## ordered Hf0.5Zr0.5O2 (Pc, #7), defect pair of an Al-on-Hf substitution and a H interstitial, polar orthorhombic phase, Hf and Zr in alternate (001) planes, charge -2, atom: O with 1 Al at 2.00 Å, 2 Zr at 2.10 to 2.26 Å and 1 Hf at 2.39 Å, 2.0 Å from the defect
r²SCAN results
net Bader charge on O in the ground state: -1.42 e
O Bader charge variation ΔQ with respect to the perfect lattice: -0.08 e

## amorphous InGaZnO4, O atom (bonded to 1 In, 1 Ga and 1 Zn; 1.73 Å from the defect) at interstitial H (charge +1; as a hydroxyl; nearest metals Ga at 2.3 Å, In at 2.6 Å, Ga at 2.6 Å, Zn at 2.7 Å and Ga at 2.9 Å)
r²SCAN results
remark: not checked against measurements; a learned potential made the glass; without the cell's charged background, about 0.2 eV higher per unit of positive charge; with the core hole its sign may differ
initial-state O 1s core-level binding energy shift relative to the O average in the defect-free film: 0.12 eV
initial-state O 1s core-level binding energy shift relative to the same atom in the defect-free structure: 0.40 eV

## amorphous phase of In-Ga-Zn-O with 3:1:2 cation stoichiometry, O atom (bonded to 1 In, 1 Ga and 1 Zn at 1.85 to 2.08 Å) (the lower in coupling of 2 such), no defects, quench #6
r2SCAN with semicore states results
remark: such values missed their lab check; a learned potential made the glass
nuclear quadrupole coupling constant C_Q of ¹⁷O: 3.97 MHz

## rs-MgO, (001) film at 0% biaxial strain, space group Fm-3m, pseudocubic axes a ≤ b
LDA results
remark: the same calculation in r2SCAN+rVV10 missed its lab check; r2SCAN+rVV10 missed a lab check of how strain shifts anatase's soft mode
ω_soft (E ∥ a): 414 cm-1
soft TO mode frequency for E ∥ b: 414 cm-1
soft TO mode frequency for E ∥ c: 414 cm-1
Δε_soft/ε_ion along a: 1
relative weight of the soft mode in the phonon part of the permittivity (E ∥ b): 1
fractional soft-mode contribution to ε_ion along c: 1

## bare monoclinic HfO2(-111), ordered monolayer of the carboxylic acid C12H24O2 (R-COOH → RCOO* + H*, R = undecyl, H* on a surface anion), 2.29 molecules per nm², 1 per cell
rev-vdW-DF2 results
remark: this kind of calculation missed its lab check; such tilts were far too large
tilt angle of the tails relative to the surface normal: 67 degrees

## amorphous phase of In-Ga-Zn-O with 3:1:1 cation stoichiometry, 12 O atoms (those within 4 Å of the defect) at an O vacancy (charge 0; the missing O was bonded to 3 In; nearest metals In at 1.7 Å, In at 2.0 Å, In at 2.6 Å, Zn at 3.3 Å and In at 3.6 Å)
r²SCAN results
remark: not checked against measurements; a learned potential made the glass
average O 1s XPS binding-energy shift (initial-state approximation, referenced to the same atoms without the defect): -0.06 eV

## gas-phase reaction Sn(dmamp)2 + NH3 → Sn(NH2)(dmamp) + Hdmamp, dmamp: 1-dimethylamino-2-methyl-2-propoxo
ωB97M-V//PBE0-D3(BJ) results
remark: not checked against measurements; the saddle lies below the separated products; the barrier from the reactants' complex may be much higher
enthalpy of activation, ΔH‡, at T = 298 K for a single step, with separated reactants as the zero of enthalpy: 58.0 kJ mol⁻¹
single-step Gibbs energy of the transition state relative to separated reactants at 298 K and 1 bar: 103 kJ mol⁻¹
single-step Gibbs energy of the transition state relative to separated reactants at 500 K and 1 bar: 134 kJ mol⁻¹
single-step Gibbs energy of the transition state relative to separated reactants at 700 K and 1 bar: 165 kJ mol⁻¹

## amorphous phase of In-Ga-Zn-O with 5:1:6 cation stoichiometry, In atom (bonded to 4 O; to 5 O without the defect; 2.54 Å from the defect) at an O vacancy holding one H (charge +1; as H on metal; the missing O was bonded to 2 In and 2 Zn; nearest metals Zn at 2.0 Å, In at 2.3 Å, Zn at 2.4 Å, In at 2.5 Å and Zn at 2.9 Å)
LAK on r2SCAN geometries results
remark: such values missed their lab check, which had only other elements; a learned potential made the glass
¹¹⁵In quadrupole coupling C_Q (eQV_zz/h): 347 MHz

## reaction Ru(chd)(CO)3* → Ru(chd)(CO)2* + CO* on Ru(0001) precovered with 3.8 NH per nm², 1.59 nm² cell, chd: 1,3-cyclohexadiene
optB88-vdW//rev-vdW-DF2 results
remark: the same calculation in rev-vdW-DF2 missed its lab check on clean surfaces' barriers
activation energy from the adsorbed reactant: 0.05 eV
TS energy vs. gas-phase reactant: -2.95 eV
coverage-induced shift of the transition-state energy from its clean-surface value, both relative to the gas phase: 0.39 eV

## amorphous HfO2 between W(110) electrodes with 6.2 more O per nm², Hf atom (bonded to 6 O at 2.04 to 2.43 Å; 3.2 Å into the amorphous HfO2 from the electrode's outer plane) in a stack
r2SCAN ΔSCF results
remark: atoms' shifts narrowly missed their lab check; one small model of the interface; the stack has a lower, rebuilt form; a final state screened by an electron from the metal, up to 1 eV under the poorly screened one; the oxide's binding energies are probably too high
Hf 4f binding energy relative to gas-phase HfF4 (solid referenced to the Fermi level, gas to the vacuum level): -8.29 eV

## m-ZrO2, Zr vacancy defect, charge -1, spin 1/2, about C1 symmetry, nucleus: Zr with 7 O at 1.92 to 2.75 Å, 2.75 Å from the atom with the most spin
DD-PBE0 on HSE06 geometries results
remark: the state is in doubt; the isotropic part lacks core polarization
anisotropic component (A∥ − A_iso)/2 of the ⁹¹Zr hyperfine tensor: 0.09 MHz

## CdTe (F-43m, #216), γ-line for a rigid shift of 1/6[11-2] on the (111) plane, twinning GSFE path, glide set, starting from a crystal with an intrinsic stacking fault on the adjacent plane
r²SCAN results
remark: not checked against measurements
unstable stacking-fault energy with the perfect crystal as zero, atoms relaxed only normal to the slip plane: 507 mJ/m²
normalized displacement at the GSFE curve maximum, with atoms relaxed only normal to the fault plane: 0.5
τ_max (relaxed only along the normal): 6.28 GPa
GSFE at full slip relative to the perfect crystal, out-of-plane relaxation only: 11.2 mJ/m²

## amorphous phase of In-Ga-Zn-O with 1:1:4 cation stoichiometry, O atom (bonded to 2 Ga and 1 Zn; 3.16 Å from the defect) at interstitial H (charge -1; as H on metal; nearest metals Ga at 1.6 Å, Zn at 2.6 Å, Zn at 2.9 Å, Zn at 3.0 Å and Zn at 3.0 Å)
r²SCAN results
remark: not checked against measurements; a learned potential made the glass; usually not the lowest form at this charge; without the cell's charged background, about 0.2 eV higher per unit of positive charge; with the core hole its sign may differ
initial-state O 1s core-level binding energy shift relative to the O average in the defect-free film: 0.43 eV
initial-state O 1s core-level binding energy shift relative to the same atom in the defect-free structure: -0.10 eV

## gas-phase reaction Fe(CO)4(NH3) → Fe(CO)3(NH3) + CO
r2SCAN-D4//PBE0-D3(BJ) results
remark: this method missed its lab check; a ground state's spin is unsure
bond dissociation enthalpy at 298 K: 144.0 kJ mol⁻¹

## the aqueous cleavage of the Si-O bond of Si(OH)2F-OSiH3 (a cluster model of SiO2) by NH2O⁻, 3 further explicit waters, etchant at 1 mol/L, associative path
LC-ωPBE-D3(BJ)/SMD//B3LYP-D4 results
remark: this method missed its lab check
G(reactant complex) − G(separated reactants) at 25 °C: -39.7 kJ mol⁻¹
ΔG of TS1 for Si-O bond formation at 25 °C with respect to the separate reactants: 1.2 kJ mol⁻¹
Gibbs free energy change for forming the intermediate adduct from the separated reactants at 25 °C: -29.4 kJ mol⁻¹
Gibbs free energy of TS2 (Si–O bond cleavage) relative to the separated reactants at 25 °C: 28.7 kJ mol⁻¹
G(product complex) − G(separated reactants) at 25 °C: -10.0 kJ mol⁻¹

## clean (100) surface of germanium with p(2×2) ordering of buckled dimers, O atom (bonded to H and C) of intact adsorbed HCOOH, at a coverage of 0.78/nm²
r2SCAN ΔSCF on r2SCAN+rVV10 geometries results
remark: not checked against measurements; less sure, as electrons probably drifted into a level that the hole pulls down
change in oxygen 1s binding energy from that of oxygen bonded to hydrogen and carbon in HCOOH vapor: -1.73 eV
final-state (screening) part of the O 1s shift (relative to O bonded to H and C in gaseous HCOOH): -2.87 eV

## clean Pt(111), C atom (in C2H6N; bonded to 3 H and N; one of 2 alike) of the adsorbed product of the step SiMe3(NMe2) → SiMe3* + NMe2*, at a coverage of 0.94/nm²
r2SCAN on r2SCAN+rVV10 geometries results
remark: the program warned about the relaxation's electronic state; the product may have lower forms
net Bader charge of the carbon atom in the ground state: 0.33 e
Bader charge of C with the core hole (hole charge included): -0.77 e
change in adsorbate Bader electron population from the ground state to the core-hole state (overestimates electron transfer): 0.57
full span of initial-state C 1s XPS shifts within the set of like atoms (highest − lowest): 0.06 eV

## clean W(110), reaction HfI4 → HfI3* + I* at a full inhibitor layer of bis(dimethylamino)dimethylsilane (bound by SiMe2(NMe2)2 → SiC4H12N* + C2H6N*; 1.3 per nm²), less one molecule per cell,, 10 Pa gas pressure, 1.48 nm² cell
transition-state theory on rev-vdW-DF2//r2SCAN+rVV10 results
remark: not checked against measurements; the product can fall back, so it assumes a further step that takes 1 s; with estimated vibrations
log10(net TOF / s⁻¹) at 150 °C, without competing reactions: 3.7
log10(net TOF / s⁻¹) at 250 °C, without competing reactions: 3.3
log10(net TOF / s⁻¹) at 350 °C, without competing reactions: 3.0

## C (Fd-3m), vacancy of C next to a vacancy of C, charge 0, spin 1, about C2 symmetry, nucleus: C with 4 C at 1.53 to 1.55 Å, 2.43 Å from the atom with the most spin, mean of 6 alike
DD-PBE0 on HSE06 geometries results
remark: the ground state is unsure; may be spin-contaminated
isotropic HFCC for ¹³C: 13.3 MHz
b(¹³C) (where A∥ = a + 2b): 2.02 MHz
integrated spin magnetization in the atom's Voronoi volume: 0.030 electrons

## gas-phase reaction Hf(N(CH3)2)3Cp + SiH(NH2)3 → HfH(N(CH3)2)2Cp + Si(NH2)3(N(CH3)2), second reactant: a molecular model of a hydride on nitride; surface modeled: silicon nitride
ωB97M-V//ωB97X-D3(BJ) results
remark: not checked against measurements
enthalpy of reaction at 298 K: 13.0 kJ mol⁻¹
ΔrG(100 °C, 1 bar): 15.6 kJ mol⁻¹
ΔrG(200 °C, 1 bar): 16.0 kJ mol⁻¹
ΔrG(300 °C, 1 bar): 16.3 kJ mol⁻¹
ΔrG(400 °C, 1 bar): 16.5 kJ mol⁻¹

## gas-phase dissociative electron attachment e⁻ + SnCl4(SMe2) → SnCl3(SMe2) + Cl⁻
B2GP-PLYP-D3(BJ)//ωB97X-D3(BJ) results
remark: not checked against measurements
thermochemical onset at 0 K: -0.17 eV

## PtAl (P213, #198), Al self-interstitial
PBEsol results
remark: not checked against measurements; its lowest form is Al on Pt's site plus Pt interstitial
effective defect formation energy in the stoichiometric compound at 300 °C: 4.66 eV
pairing energy for Al on Pt's site and Pt interstitial (positive if bound): 1.78 eV

## H2 on the (111) surface of iridium precovered with 9.7 oxygen atoms per nm², surface cell area 1.03 nm²
rev-vdW-DF2 results
remark: the search may have missed a lower arrangement of the layer
Bader charge on the adsorbate (net): 0.00 e
adsorption-induced work function change: -0.02 eV
maximum harmonic vibrational wavenumber of the adsorbate: 4274 cm-1

## V_O–2H complex near the interface of a-Al2O3 on a-In3GaZn2O8, 0.4 Å deep in a-Al2O3, measured from interface 1
HISS results
remark: one site in one model; shallow levels aren't counted; the passivant doesn't stay bonded at the defect
Fermi-level-independent charge state in the band gap of amorphous In3GaZn2O8: 4 e